Calculated properties

When Sb substituting for Bi in Pd2AuBi (space group Fm-3m) (1 in 8) is calculated with DFT (PBEsol), the substitution energy is -0.44 eV.

When LaAlTaNbO₈ (space group P2) is calculated with DFT (PBEsol) (remark: doubtful), the harmonic mean of the directional hole effective masses is 1.266 m_e.